hydroxylated wurtzite ZnO(0001) with a bridging OH density of 5.6 × 10¹⁴ cm⁻², Zn atom (bonded to 2 C, and to O and 2 Zn of the surface) of intact adsorbed ZnEt2, surface coverage 0.92 nm⁻² | HSE06 ΔSCF on r²SCAN+rVV10 geometries (remark: its lab check passed, but had no case like this; the slab has an unscreened polarization field; the slab's own field lowers the top's lines by roughly 0.2 eV against the substrate's; its calibration, in a metal, may not carry over; at best metastable, as a reacted form is lower; a bond of the surface opens) | core-level Zn 2p3/2 binding energy (from the vacuum level of the adsorbate-free surface, calibrated to one measured line): 1025.23 eV